{"formula": "CoS2", "sg": "#205", "xc": "PBEsol", "remark": "doubtful", "enthalpy of formation [eV atom⁻¹]": -0.52, "expt.": "formation enthalpy = -142 kJ/mol, or -0.491 eV/atom"}
{"formula": "SiTi", "sg": "#65", "case": "under uniaxial strain of -1% in the [001] direction", "xc": "PBEsol", "a-axis length [Å]": 3.645, "lattice parameter b [Å]": 4.115, "c lattice constant [Å]": 3.749, "ρ_calc [g cm⁻³]": 4.487, "mean nearest-neighbour (NN) spacing [Å]": 2.614, "shortest bond length from Ti to its first coordination sphere [Å]": 2.614, "expt.": "unstrained SiTi (Pnma): density = 4.21 g/cm³ (X-ray)"}
{"formula": "KO3Br", "sg": "R3m", "case": "+4.5% shear strain between [0001] and [11-20]", "xc": "LDA", "average electron effective mass [m_e]": 0.54}
{"formula": "Na3LiV2O6", "sg": "C2/c", "xc": "PBE+U", "magnetic moment per atom [μ_B/atom]": 0.17}
{"formula": "CoPt2NiSi4", "sg": "Pm", "xc": "PBEsol", "N(E) within ~0.2 eV of EF [states/eV per atom]": 0.288}
{"formula": "LuAuSn", "sg": "F-43m", "case": "at 2 GPa", "xc": "PBE", "lowest zone-centre optic mode frequency (negative when imaginary) [cm^-1]": 130.0}
{"formula": "Bi4S3Te3", "case": "sheet, +3% uniaxial strain in its plane, at right angles to a shortest lattice vector, other dimensions held", "xc": "PBE", "remark": "doubtful", "conduction band minimum below the vacuum level [eV]": 4.46}
{"formula": "GeSb2S4", "sg": "I-4m2", "xc": "PBE", "a-axis length [Å]": 5.496, "c lattice constant [Å]": 10.89, "ρ_calc [g cm⁻³]": 4.486, "mean nearest-neighbour (NN) spacing [Å]": 2.722}
{"formula": "Ag3AsSe3", "sg": "#161", "case": "biaxially strained by -1% in the (0001) plane", "xc": "PBE", "εzz (z normal to the (0001) plane) [%]": 2.044}
{"formula": "Fe4HfSc", "sg": "#216", "xc": "PBEsol", "atomic volume [Å³/atom]": 13.4}
{"formula": "Hf5N6Ti", "sg": "#164", "xc": "LDA", "N(E) within ~0.4 eV of EF [states/eV per atom]": 0.323}
{"formula": "Al2LaO6Sc", "sg": "#123", "xc": "SevenNet-l3i5 (machine-learned potential)", "enthalpy of formation [eV atom⁻¹]": -3.06}